Simulation summary

r2SCAN+rVV10 gives the reaction O-Sn(iPr)(NMe2)2* + NH3 → O-Sn(iPr)(NH2)(NMe2)* + HNMe2 (co-reactant's ligand exchange; following O-H* + Sn(iPr)(NMe2)3 → O-Sn(iPr)(NMe2)2* + HNMe2; the grafted Sn is bonded to one O of the surface) on α-cristobalite SiO2(101) with 4.9 single silanols per nm² (1.63 nm² cell) a new Sn-N bond length in the product of 2.04 Å and a new H-O bond length in the product of 1.00 Å.
r2SCAN+rVV10 predicts that a shorted capacitor of polar (Pca21) Hf0.5Zr0.5O2 (001) between RuAl(110) electrodes (8 cation planes thick, ordered alloy, CsCl-type RuAl strained to fit the film, abrupt single-domain model, polarization counted from cubic fluorite, with 1/2 O removed and 1/2 N added for each outermost cation at its top interface) (remark: not checked against measurements) has a difference in electron barrier height averaged over both contacts (upward minus downward polarisation) of 0.00 eV, a Eup − E_down per unit area of 0.00 J m-2 and a top-electrode voltage needed to cancel the built-in energy bias between the two polarities, to first order of 0.00 V.
HISS predicts that O vacancy near the amorphous SiO2/amorphous InGaZnO4 interface (model 2) (within non-crystalline InGaZnO4, 3.2 Å from interface no. 1) (remark: one site in one model; one charge is only metastable; the glass itself may hold the carrier; the defect moves or rebonds away from this site; an unsure charge correction; a lower structure may be missing; the same calculation in HSE06 missed its lab check) has a +2/0 CTL referenced to the VBM of amorphous InGaZnO4 of 3.64 eV.
r2SCAN on HSE06 geometries gives a nearest-neighbor Ta_{Hf}–H_{i} pair in HfO4Zr (Pc, No. 7) (spin-1/2 center of approximate C1 symmetry in the -1 charge state, polar o-phase, Hf and Zr ordered on alternate (001) planes) a spin population summed over all H atoms of 0.05 electrons, a spin population summed over all Hf atoms of 0.04 electrons, a spin population summed over all O atoms of 0.23 electrons, a spin population summed over all Ta atoms of 0.63 electrons and a spin population summed over all Zr atoms of 0.06 electrons.
ωB97X-D3(BJ) predicts that the product complex of the gas-phase ligand exchange Rh(acac)(cod) + SiH2I2 → Rh(cod)I + SiH2IOC(CH3)(CHC(CH3)(O)) (singlet; acac: acetylacetonate, cod: 1,5-cyclooctadiene) has a distance between the Rh and O atoms whose bond is broken in the reaction of 3.57 Å, a Mayer bond order (MBO) of the Rh–O bond cleaved during the reaction of 0.00, a distance between the Si and I atoms whose bond is broken in the reaction of 3.74 Å, a Mayer bond order (MBO) of the Si–I bond cleaved during the reaction of 0.06, a rhodium–iodine distance for the bond that the reaction forms of 2.64 Å and a bond order (Mayer) of the Rh–I bond formed on going from reactants to products of 0.72.
HSE06-D3(BJ)//r2SCAN+rVV10 predicts that the reaction SiH2(g) + CH3* → CH2(SiH3)* (insertion in a surface bond) at a surface Si atom on otherwise H-saturated 3C-SiC(001)-2×1 slab (neighbouring Si site occupied by H, cell area 1.52 nm²) (remark: not checked against measurements; a structure isn't fully relaxed) has a ΔE_ads before reaction (negative if bound) of -0.46 eV and an E(product) − E(separated reactants) of -2.77 eV.
transition-state theory on PBEsol with r2SCAN+rVV10's prefactor gives isolated Co(ads) on biaxially strained Au(111) (ε = −3%, compressive) (remark: not checked against measurements) a single-path hopping rate in the most favorable direction at 25 °C of 1.2e+11 s⁻¹.
HSE06 on r2SCAN geometries predicts that a Zn atom (bonded to 4 O; 3.28 Å from the defect) at interstitial H (charge +1; as a hydroxyl; nearest metals Zn at 2.3 Å, Zn at 2.5 Å, Zn at 2.5 Å, Zn at 2.6 Å and Zn at 2.7 Å) in amorphous oxide of Ga and Zn in the atomic ratio 1:5 (remark: such values missed their lab check; a learned potential made the glass) has a C_Q(⁶⁷Zn) of 24.5 MHz.
HSE06 (partly with r2SCAN force constants) + T-matrix and Boltzmann transport gives a Mg_{i} center in corundum-type Ga2O3 (defect charge +2, conc. 1E20 cm-3, w/o free-carrier scattering, directional avg.) (remark: the same calculation in r2SCAN missed its lab check on dopants that give free carriers; the defect's scattering is probably a little low) a κL at 200 K of 18.3 W/m-K, a κL at 400 K of 9.17 W/m-K and a κL at 600 K of 6.32 W/m-K.
RPBE//rev-vdW-DF2 gives the reaction Mo(N(CH3)2)3(NH2)* + H* → Mo(N(CH3)2)2(NH2)* + HN(CH3)2* on Mo/N-terminated β-Mo2N(001) (remark: the saddle is only one stage's, and another may be higher; DFT didn't follow the whole path) an ETS − EIS, with the reactants adsorbed separately as the initial state of 1.64 eV.
HSE06 at r2SCAN's lattice predicts that a nearest-neighbor C_{O}–Ga_{Al} pair in alpha-Al2O3 (charge +3, C1 symmetry, local vibrational mode: the 2nd highest of 2, an asymmetric O-C-O stretch) (remark: its lab check passed, but had no case like this) has a harmonic vibrational frequency of 1025 cm-1.
a mean-field microkinetic model on r2SCAN+rVV10//rev-vdW-DF2 (worse than guessing on published processes) predicts that thermal ALD of MoSi2 from Mo(C6H6)2 followed by SiHCl3 and then H2 on the Si-terminated h-MoSi2(10-11) surface (doses: 10 Pa for 2 s then 100 Pa for 10 s then 100 Pa for 10 s, with 5 s purges) (remark: this model missed its lab check; the model has no sink for the precursor's carbon, so any that stays limits growth; some by-products' volatility is assumed; no growth of MoSi2, with solid SiC favoured; that may be false, as this functional puts deposition too far uphill; the lack of growth may be false, as a ligand can't leave in the model) has a net GPC (Mo, 300 °C) of 0.00 atoms/nm² and a net GPC (Si, 300 °C) of 0.0095 atoms/nm².
PBEsol on rescaled r2SCAN geometries predicts that an isolated [0001] nanowire with a diameter of 1.07 nm, made of Ti (P63/mmc, No. 194) (longitudinal transport at 300 K, 24 atoms per period) (remark: not checked against measurements; functionals differ widely on its moments) has a ballistic conductance for a Fermi level shift of -0.2 eV of 9.58 G₀, a ballistic conductance for a Fermi level shift of -0.1 eV of 8.53 G₀, a ballistic conductance for a Fermi level shift of +0.1 eV of 6.60 G₀ and a ballistic conductance for a Fermi level shift of +0.2 eV of 10.1 G₀.
r2SCAN+rVV10 predicts that an isolated tin adatom on Ru(0001) at full hydrogen coverage of the fcc hollows has a shortest adatom–Ru bond length at the global-minimum site of 2.72 Å, a Δz from the clean surface's topmost atom, at the most stable binding site of 1.25 Å, a Bader charge at the most stable site of 0.54 e and a Hirshfeld spin moment (absolute value) of the adsorbed atom at its global-minimum adsorption site of 0.00 μ_B.
r2SCAN meta-GGA gives an O atom (bonded to 2 In and 2 Ga; 3.57 Å from the defect) at an O vacancy (charge +2; the missing O was bonded to 3 In and 1 Ga; nearest metals In at 2.4 Å, In at 2.5 Å, Ga at 2.7 Å, In at 2.7 Å and Ga at 3.2 Å) in amorphous In-Ga oxide (In:Ga = 1:1) (remark: not checked against measurements; a learned potential made the glass; the structure isn't a minimum in HSE06; without the cell's charged background, about 0.2 eV higher per unit of positive charge; with the core hole its sign may differ) an initial-state O 1s core-level binding energy shift relative to the O average in the defect-free film of 0.66 eV and an initial-state O 1s core-level binding energy shift relative to the same atom in the defect-free structure of 0.09 eV.
binary-encounter-Bethe (BEB) theory on G0W0 levels//ωB97X-D3(BJ) gives gaseous MgF2 (name: magnesium difluoride) (remark: not checked against measurements) an energy of the electron-impact ionisation cross-section maximum of 100 eV.
G0W0@ωB97X-D3(BJ)//ωB97X-D3(BJ) predicts that gaseous WOCl4(OH2) (name: aquatetrachlorooxotungsten) (remark: not checked against measurements) has a binding energy of occupied level 7 counted down from the HOMO, degenerate levels counted once of 13.2 eV, a binding energy of occupied level 8 counted down from the HOMO, degenerate levels counted once of 13.9 eV, a binding energy of occupied level 9 counted down from the HOMO, degenerate levels counted once of 14.0 eV, a binding energy of occupied level 10 counted down from the HOMO, degenerate levels counted once of 14.7 eV, a binding energy of occupied level 11 counted down from the HOMO, degenerate levels counted once of 14.7 eV and a binding energy of occupied level 12 counted down from the HOMO, degenerate levels counted once of 14.9 eV.
transition-state theory on RPBE//r2SCAN+rVV10 gives the etch step *AsH + HI(g) → I (on 2 Ga) + *AsH-H (HI splitting its H-I bond) on GaAs(100)-(2×2), ending in As dimers with one H each (1.28 nm² cell) (remark: not checked against measurements) a log10(rate/s⁻¹) per free site, from the gas at 1 Torr and 25 °C of -9.9, a log10(rate/s⁻¹) per free site, from the gas at 1 Torr and 250 °C of -4.5 and a log10(rate/s⁻¹) per free site, from the gas at 1 Torr and 600 °C of -1.5.
RPBE//r2SCAN+rVV10 gives the etch step (*Si)GeCl3 + *Si-Cl → *Si-*Si + GeCl4(g), where the two that stay were already bonded before the step (GeCl4 leaving, with a neighbour's Cl; once the site has reacted with 2 HCl) on Cl-covered Si0.5Ge0.5(100) surface (2×1, 1 Cl on each dimer atom) (at the germanium atom originally bound to chlorine at 2.15, 2.16 and 2.16 Å and to silicon at 2.45 Å, with the 2.45 Å bond being cleaved, 1.22 nm² slab model) (remark: r2SCAN+rVV10 missed its lab check on desorption; includes the strain of a crowded layer; may include the relief of strain in an etched pit; one random arrangement of the alloy) a reaction energy (products separated) of -0.46 eV and an E_des of the gaseous product of -0.55 eV.
HISS + transition-state theory with r2SCAN prefactors gives hydrogen interstitial (H_i) in amorphous Ga-Zn oxide with Ga:Zn = 1:1 (average of all samples) (remark: a learned potential made the glass; the activation energy is too high, to judge by measurements) a common logarithm of the defect's diffusion coefficient in cm² s⁻¹, charge state +1, 100 °C of -18.5, a common logarithm of the defect's diffusion coefficient in cm² s⁻¹, charge state +1, 200 °C of -14.9 and a common logarithm of the defect's diffusion coefficient in cm² s⁻¹, charge state +1, 300 °C of -12.5.
PBE0-D3(BJ)/SMD//B3LYP-D4 gives the Si–O bond-breaking step in the wet etching of SiO2 (modeled by the Si(OH)F2-OSi(OH)3 cluster) by aqueous HF with H3PO4 (with 3 extra waters treated explicitly, 1 mol L⁻¹ preassembled etchant, via an associative path other than the lowest path identified) (remark: this method missed its lab check) a ΔG‡(25 °C, largest rise from reactants or any earlier minimum) of 35.7 kJ/mol.
r2SCAN meta-GGA gives vacancy-mediated Ca diffusion in Ni3Si (Pm-3m, No. 221) (substituting for Ni, as a complex with a vacant Ni site) (remark: this method missed its lab check) an activation energy of diffusion at a fixed vacancy concentration of 0.68 eV.
RPBE gives InAs (F-43m) (in shear on (001) along [110], other stresses relaxed) a true (Cauchy) shear stress when sheared by 21% of 5.47 GPa, a true (Cauchy) shear stress when sheared by 24.5% of 5.95 GPa, a true (Cauchy) shear stress when sheared by 28% of 6.25 GPa, a true (Cauchy) shear stress when sheared by 30% of 6.29 GPa, a true (Cauchy) shear stress when sheared by 31.5% of 6.26 GPa and a true (Cauchy) shear stress when sheared by 33.2% of 6.17 GPa.
HSE06 hybrid DFT gives Pt on Si's site next to interstitial Li in diamond cubic Si (Fd-3m) (charge -1, spin 1, about Cs symmetry, nucleus: Pt with 4 Si at 2.32 to 2.35 Å and 1 Li at 2.45 Å, part of the defect and with the most spin) (remark: transition-metal guests' couplings missed their lab check; the ground state is unsure; sensitive to the k-mesh; rough, as it's sensitive to the k-mesh; the orbital term is left out, and may be large) a ¹⁹⁵Pt dipolar hyperfine constant A_dip (A∥ = A_iso + 2A_dip) of -116 MHz.
transition-state theory on PBEsol with r2SCAN+rVV10's prefactor predicts that an individual aluminum adatom on the surface of monolayer 1T-ZrS2 (remark: the same calculation in r2SCAN+rVV10 missed its lab check on barriers) has a single-path hopping rate in the most favorable direction at 25 °C of 3.4e+07 s⁻¹, a single-path hopping rate in the most favorable direction at 100 °C of 3.5e+08 s⁻¹, a single-path hopping rate in the most favorable direction at 250 °C of 5.1e+09 s⁻¹ and a single-path hopping rate in the most favorable direction at 400 °C of 2.2e+10 s⁻¹.
one-shot HSE06 on r2SCAN+rVV10 orbitals and geometries predicts that a free-standing (110) film of 6 cation layers cut from rutile (P42/mnm) TiO2 (2×1 cell, bare, doped with 1 La for Ti and 1 interstitial H per 38 Å² cell, dopants in the outermost cation layer) (remark: not checked against measurements) has a solution energy (taking up hexagonal La2O3 and H2O and giving off rutile TiO2) of -0.047 eV per La.
RPBE predicts that a Si dangling bond (backed by three Si, a centre of the Pb family) near the interface of SiO2 on (001)-oriented Si (structure model 2) (1.1 Å into the Si from interface 1, total charge 0, reaction: Si• + H2 → Si-H + H) (remark: one path at one site in one model; the same calculation in HSE06 missed its lab check) has a total-energy change from separated reactants to separated products of 1.42 eV.
TASK predicts that interstitial hydrogen near the interface between Si3N4 and Si(001) (0.4 Å inside a-Si3N4 from interface 1, coordinated by 1 N (q = +1) or 1 Si (q = -1)) (remark: one site in one model; its rebonding leaves an atom further out short of a bond; its depth differs with its charge; the same calculation in HSE06 missed its lab check) has an effective Hubbard correlation energy U of the defect at charge 0 of -1.02 eV.
r2SCAN meta-GGA predicts that an O atom (bonded to 4 In; 3.35 Å from the defect) at interstitial H (charge +1; as a hydroxyl; nearest metals Ga at 2.5 Å, In at 2.5 Å, In at 2.6 Å, In at 2.6 Å and In at 3.1 Å) in amorphous oxide of In and Ga in the atomic ratio 3:1 (remark: not checked against measurements; a learned potential made the glass; without the cell's charged background, about 0.2 eV higher per unit of positive charge; with the core hole its sign may differ) has an initial-state O 1s core-level binding energy shift relative to the O average in the defect-free film of 0.14 eV and an initial-state O 1s core-level binding energy shift relative to the same atom in the defect-free structure of 0.01 eV.
r2SCAN-D4/SMD//B3LYP-D4 with no outer waters and a literature proton hydration energy gives [Au(C2H3N3)(H2O)3]³⁺(aq) ⇌ [Au(C2H3N3)(OH)(H2O)2]²⁺(aq) + H⁺(aq) (ligand, in any protonation state: 1,2,4-triazole) (remark: the same calculation in ωB97M-V/SMD missed its lab check; the method's mean absolute error on like measurements is 4.0 log units) a dissociation constant (pKa, 25 °C) of -16.9.
HSE06 at r2SCAN's lattice gives a Li_{Zn} center in GaInO4Zn (P2/m, No. 10) (Ga and Zn ordered in rows, charge -1, Cs symmetry, atom: the defect's Li, with 4 O as neighbours) an Einstein frequency along the stiffest axis (all other atoms fixed) of 423 cm-1.
HSE06 hybrid DFT predicts that Si on Al's site next to a vacancy of N in wurtzite AlN (P63mc) (charge -3, spin 1/2, about Cs symmetry, nucleus: Si with 3 Al at 2.32 to 2.35 Å and 2 N at 2.65 to 2.66 Å, part of the defect and with the most spin) has a local spin population from Voronoi analysis of 0.399 electrons, a PAW-sphere s spin population of the atom of 0.100 electrons, a p-orbital spin population in the atom's PAW sphere of 0.113 electrons and a d contribution to the site's PAW-sphere spin magnetisation of 0.003 electrons.